{"formula": "La atom dissolved interstitially in amorphous MgSiO3", "case": "net charge +1, Fermi energy at midgap, cell average over ground-state sites", "xc": "r²SCAN", "remark": "not checked against measurements; a learned potential made the glass", "heat of solution relative to bulk La [eV]": -2.20, "solution energy referenced to the isolated La atom [eV]": -6.13}
{"formula": "TiC", "sg": "Fm-3m", "case": "Li on Ti's site", "xc": "r²SCAN", "remark": "not checked against measurements", "heat of solution of lithium (references: bulk Li and bulk Ti) [eV]": 6.02}